Calculated properties

Crystal, Case, Method, Remark, Result
zinc-blende gallium phosphide, "V_P–N_P pair, charge 0, spin 1/2, about C1 symmetry", DD-PBE0 on HSE06 geometries, this charge is never the stable one, integrated spin density summed over all Ga sites 0.62 electrons; integrated spin density summed over all N sites 0.08 electrons; integrated spin density summed over all P sites 0.30 electrons
alpha-gallium nitride, "Zn_Ga–Mn_Ga pair, charge 0, spin 3/2, about Cs symmetry", DFT-HSE06, -, integrated spin density summed over all Ga sites 0.10 electrons; integrated spin density summed over all Mn sites 3.10 electrons; integrated spin density summed over all N sites -0.20 electrons; integrated spin density summed over all Zn sites 0.00 electrons